Computed values

Crystal, Symmetry, Functional, Result
HfV4O6, P-31m, r²SCAN+U, mean atomic volume 10.8 Å³/atom
Ga₂ZnSiS₆, "Pnc2, #30", r²SCAN+rVV10, computed lowest direct bandgap 2.55 eV
Al₃IrMo, "Cmcm, #63", "the learned potential PET-MAD, at its own relaxed structure and not DFT's", mean atomic volume of the MLFF-optimized structure 14.50 Å³/atom; ML-potential energy of formation for structures optimised with the same potential -0.497 eV per atom; ΔE_MLIP vs. competing phases (all phases MLIP-relaxed) 155 meV per atom
BiSi₂O₄, "R-3m, #166", r²SCAN+rVV10, magnetic moment per atom 0.00 μ_B/atom